| compound | case | theory | remark | ¹⁷O quadrupolar coupling constant C_Q [MHz] | asymmetry η_Q of the quadrupole coupling tensor |
|---|---|---|---|---|---|
| a-In–Ga–Zn–O with cation ratio In:Ga:Zn = 3:1:1 | O atom (neighbours Ga at 1.87 Å (which has 5 O), Zn at 1.91 Å (4 O), In at 2.07 Å (6 O); 2.4 Å from the defect) at an O vacancy holding one H (charge +1; as H on metal; the missing O was bonded to 1 In and 2 Ga; nearest metals Ga at 1.9 Å, Ga at 2.2 Å, In at 2.8 Å, In at 3.4 Å and In at 3.5 Å) | HSE06 on r2SCAN geometries | such values missed their lab check; a learned potential made the glass; the sign means little, as η is near 1 | 3.97 | 0.78 |